Computed values

MgGa$_8$V$_7$O$_{24}$ (P$\bar{3}$m1); r2SCAN+U (remark: the magnetic order is undecided); largest atomic moment: 1.59 μB; magnetisation: 0.37 T; lead of parallel spins over the best other order: 0.0 meV per magnetic atom